crystal & symmetry & system & method & remark & result \\
\hline
Cu & Fm-3m & Ru_Cu–Cl_Cu defect pair, 108-site supercell & DFT-r2SCAN & not checked against measurements; the interaction reaches far, so further shells and periodic images may matter; only an order of magnitude, with no vibrational entropy & common logarithm of the equilibrium pair formation constant at 100 °C (pairs over the product of unbound solutes, each normalised per host atom, at infinite dilution) 2.4; common logarithm of the equilibrium pair formation constant at 400 °C (pairs over the product of unbound solutes, each normalised per host atom, at infinite dilution) 2.0 \\
HgTl & Pm-3m & r2SCAN structure & r2SCAN + Boltzmann transport with a constant mean free path & this method missed its lab check & nH(295 K) from the magnitude of the mean Hall coefficient 2.19 ×10²² cm⁻³; Hall mobility μH at 295 K per nanometer of mean free path 3.16 cm²/Vs \\
RbAu4In2 & I4/mcm & r2SCAN structure & r2SCAN+SOC & - & ballistic conductance per unit area across the (001) plane 0.483 ×10¹⁵ S/m²; ballistic conductance per unit area across the (100) plane 0.271 ×10¹⁵ S/m²; ballistic conductance per unit area across the (110) plane 0.265 ×10¹⁵ S/m²; ballistic conductance per unit area across the (101) plane 0.404 ×10¹⁵ S/m²; ballistic conductance per unit area across the (111) plane 0.373 ×10¹⁵ S/m² \\
LuPtAl & Pnma & r2SCAN structure, axes b < a < c & r2SCAN+SOC & - & average Fermi velocity 5.20 ×10⁵ m/s \\